## amorphous GaZnO_x (Ga/Zn = 2/1), O atom (bonded to 2 Ga and 1 Zn at 1.83 to 2.16 Å), defect-free, melt-quenched sample 1
LAK on r2SCAN geometries results
remark: such values missed their lab check; a learned potential made the glass
oxygen-17 quadrupolar coupling C_Q: 3.58 MHz

## am-InGaZnO4, O atom (bonded to 2 Ga and 2 Zn; 2.44 Å from the defect) at an O vacancy (charge 0; the missing O was bonded to 1 In, 1 Ga and 2 Zn; nearest metals Ga at 1.8 Å, In at 2.3 Å, Zn at 2.5 Å, Zn at 2.5 Å and Zn at 3.2 Å)
HSE06 on r2SCAN geometries results
remark: such values missed their lab check; a learned potential made the glass
oxygen-17 quadrupolar coupling C_Q: 3.13 MHz

## amorphous In-Ga-Zn oxide (In:Ga:Zn = 10:1:1), O atom (bonded to 3 In; to 3 In and 1 Zn without the defect; 2.15 Å from the defect) at an O vacancy holding one H (charge -1; as H on metal; the missing O was bonded to 3 In and 1 Zn; nearest metals In at 1.7 Å, In at 2.0 Å, In at 2.3 Å, In at 3.5 Å and In at 3.9 Å)
r2SCAN results
remark: such values missed their lab check; a learned potential made the glass; it may ionize in a larger cell; metals trap two of the electrons, and in HSE06 such forms are almost never as stable as charge +1
oxygen-17 quadrupolar coupling C_Q: 4.83 MHz
asymmetry ηQ of the quadrupole coupling tensor: 0.52

## amorphous InZnO_x (In/Zn = 1/5), O atom (bonded to 1 In and 3 Zn; 3.87 Å from the defect) at an O vacancy (charge +2; the missing O was bonded to 4 Zn; nearest metals Zn at 1.9 Å, Zn at 2.3 Å, Zn at 2.3 Å, Zn at 2.6 Å and Zn at 3.1 Å)
HSE06 on r2SCAN geometries results
remark: such values missed their lab check; a learned potential made the glass
oxygen-17 quadrupolar coupling C_Q: 1.97 MHz

## amorphous In-Ga-Zn oxide (In:Ga:Zn = 2:1:1), O atom (bonded to 3 In and 1 Zn; 2.39 Å from the defect) at an O vacancy (charge +2; the missing O was bonded to 3 In and 1 Zn; nearest metals In at 2.2 Å, In at 2.6 Å, Zn at 2.7 Å, In at 2.7 Å and In at 3.3 Å)
HSE06 on r2SCAN geometries results
remark: such values missed their lab check; a learned potential made the glass; includes a lasting rearrangement of the glass
oxygen-17 quadrupolar coupling C_Q: -3.89 MHz

## amorphous In-Ga-Zn oxide (In:Ga:Zn = 3:1:1), O atom (bonded to 4 In at 2.14 to 2.30 Å), defect-free, quenched sample 2
LAK on r2SCAN geometries results
remark: such values missed their lab check; a learned potential made the glass
oxygen-17 quadrupolar coupling C_Q: -1.37 MHz

## amorphous InZnO_x (In/Zn = 1/3), O atom (bonded to 4 Zn at 1.87 to 2.40 Å), defect-free, melt-quenched sample 4
HSE06 on r2SCAN geometries results
remark: such values missed their lab check; a learned potential made the glass; the sign means little, as η is near 1
oxygen-17 quadrupolar coupling C_Q: -2.77 MHz

## amorphous InZnO_x (In/Zn = 1/1), O atom (bonded to 1 In and 2 Zn at 1.96 to 2.03 Å), defect-free, melt-quenched sample 1
LAK on r2SCAN geometries results
remark: such values missed their lab check; a learned potential made the glass; the sign means little, as η is near 1
oxygen-17 quadrupolar coupling C_Q: 2.78 MHz